{"compound": "KTlCl2", "space_group": "P-3m1", "system": "on the lattice of KTlBr2", "method": "r²SCAN", "lowest optical phonon at the zone centre (negative if imaginary) [cm⁻¹]": 14.93}
{"compound": "rhombohedral Mn₂PBr", "space_group": "No. 160", "method": "GGA-PBEsol", "remark": "not the ground state", "density of states within about 0.2 eV of the Fermi level [states/eV per atom]": 0.744, "mean Fermi velocity [10⁵ m/s]": 2.057, "spin polarisation near the Fermi level [%]": -62.39, "largest spin moment on one atom [μB]": 4.604}
{"compound": "rhombohedral ordered Sc₀.₅Al₀.₅N", "space_group": "No. 160", "system": "-0.75% biaxial strain in the (10-10) plane", "method": "GGA-PBEsol", "volume [Å³ per atom]": 12.2}
{"compound": "orthorhombic tantalum pentoxide (Ta₂O₅)", "space_group": "No. 59", "system": "+0.75% uniaxial strain along [001]", "method": "GGA-PBEsol", "lattice constant a [Å]": 3.842, "lattice constant b [Å]": 12.99, "lattice constant c [Å]": 3.896, "density [g/cm³]": 7.548, "mean distance to the nearest neighbour [Å]": 1.911, "shortest distance from Ta to its first shell of neighbours [Å]": 1.874, "observed": "unstrained Ta2O5 (phase not stated): density = 8.02 g/cm³"}
{"compound": "orthorhombic Rb₂Ge₂Cl₃I₃", "space_group": "No. 47", "method": "rev-vdW-DF2", "remark": "without LO-TO splitting", "highest zone-center phonon frequency [cm⁻¹]": 146}
{"compound": "tetragonal NiMo", "space_group": "No. 123", "system": "-0.8% biaxial strain in the (001) plane", "method": "MACE-MPA-0 (machine-learned potential)", "volume [Å³ per atom]": 13.1}
{"compound": "RhNiAl2", "space_group": "C2/m", "method": "GGA-PBEsol", "mean distance from the Ni site to its 12 nearest neighbours [Å]": 2.643}
{"compound": "monoclinic niobium pentoxide (Nb₂O₅)", "space_group": "No. 10", "method": "HSE06@PBE", "calculated smallest direct gap [eV]": 4.324, "observed": "Nb2O5 (orthorhombic, Pbam): band gap = 3.5 eV"}
{"compound": "orthorhombic CdPt₂Sr₂", "space_group": "No. 71", "method": "GGA-PBE", "calculated band gap [eV]": 0.00}
{"compound": "monoclinic AlSc₃YN₅", "space_group": "No. 8", "system": "+1% biaxial strain in the (010) plane", "method": "SCAN", "volume [Å³ per atom]": 11.7}
{"compound": "trigonal GaIn₂SeS₃", "space_group": "No. 156", "system": "at 6 GPa", "method": "PBE+D3(BJ)", "change in volume [%]": -10.88}
{"compound": "orthorhombic BaTeSe", "space_group": "No. 69", "system": "+1% biaxial strain in the (010) plane", "method": "vdW-DF", "volume [Å³ per atom]": 39.3}